DFT results

[r²SCAN] Hf3Ta3Rh8B6 (space group No. 221), spin-unpolarized: calculated density = 10.69 g/cc, cohesive energy (E_coh) = 6.10 eV/atom, DOS at the Fermi level = 0.699 per eV per atom
[GGA-PBE] HfNiSn (space group No. 190): calculated density = 11.07 g/cc, energy above the lowest-energy combination of other phases = 184 meV per atom, cohesive energy (E_coh) = 5.22 eV/atom, DOS at the Fermi level = 0.81 per eV per atom [experimental value: HfNiSn (AgAsMg type, F-43m): density = 10.5 g/cm³ (powder, X-ray density)]
[r2SCAN+U] K5Ni2F11 (space group No. 99): calculated density = 3.02 g/cc, energy above the lowest-energy combination of other phases = 72 meV per atom
[r²SCAN] ReGaSi (space group No. 107): calculated density = 11.54 g/cc, energy above the lowest-energy combination of other phases = 7 meV per atom, cohesive energy (E_coh) = 5.29 eV/atom
[r²SCAN] ScTa4C3F (space group No. 164): calculated density = 11.67 g/cc, energy above the lowest-energy combination of other phases = -24 meV per atom, cohesive energy (E_coh) = 7.91 eV/atom, DOS at the Fermi level = 0.19 per eV per atom
[rev-vdW-DF2] Tl3SI (space group No. 129): calculated density = 7.11 g/cc, energy above the lowest-energy combination of other phases = 151 meV per atom
[GGA-PBEsol] NbRuAs (space group No. 189): calculated density = 9.86 g/cc, DOS at the Fermi level = 1.39 per eV per atom
[r²SCAN] KNa2TlBr4 (space group No. 74): calculated density = 3.93 g/cc, energy above the lowest-energy combination of other phases = 39 meV per atom, cohesive energy (E_coh) = 2.91 eV/atom
[GGA-PBE] Ti4TaNb5 (space group P4/mmm): calculated density = 7.82 g/cc, energy above the lowest-energy combination of other phases = 46 meV per atom, cohesive energy (E_coh) = 6.37 eV/atom, DOS at the Fermi level = 1.87 per eV per atom
[HSE] NaZrSe2 (space group No. 166): calculated density = 5.05 g/cc, energy above the lowest-energy combination of other phases = 36 meV per atom
[GGA-PBE] Rb2Ca2O3(O2)5 (space group Pm): calculated density = 2.84 g/cc, energy above the lowest-energy combination of other phases = 61 meV per atom, cohesive energy (E_coh) = 3.66 eV/atom, DOS at the Fermi level = 0.13 per eV per atom
[r²SCAN] PtPbBi (space group No. 198): calculated density = 13.04 g/cc, energy above the lowest-energy combination of other phases = 57 meV per atom, cohesive energy (E_coh) = 3.79 eV/atom, DOS at the Fermi level = 0.66 per eV per atom
[r²SCAN] WOs2Si2 (space group No. 164): calculated density = 13.34 g/cc, energy above the lowest-energy combination of other phases = 386 meV per atom, cohesive energy (E_coh) = 6.63 eV/atom, DOS at the Fermi level = 0.16 per eV per atom
[r²SCAN] Li2CoSe2 (space group No. 51): calculated density = 3.79 g/cc, cohesive energy (E_coh) = 3.49 eV/atom
[r²SCAN] Gd3Ni2 (space group C2/m): calculated density = 8.49 g/cc, energy above the lowest-energy combination of other phases = -5 meV per atom, cohesive energy (E_coh) = 4.53 eV/atom, DOS at the Fermi level = 0.84 per eV per atom
[GGA-PBE] RhTaO4 (space group No. 109): calculated density = 8.39 g/cc, energy above the lowest-energy combination of other phases = 22 meV per atom, cohesive energy (E_coh) = 6.33 eV/atom